DFT results

## low-density a-InGaZnO4 (ρ = 4.75 g/cm³), Ga atom (bonded to 4 O; 3.69 Å from the defect) at an O vacancy (charge +2; the missing O was bonded to 1 Ga and 2 Zn; nearest metals Ga at 2.5 Å, Zn at 2.8 Å, Zn at 2.9 Å, In at 3.0 Å and Ga at 3.7 Å)
HSE06 on r²SCAN geometries results
remark: such values missed their lab check; a learned potential made the glass
gallium-71 quadrupolar coupling C_Q: -20.3 MHz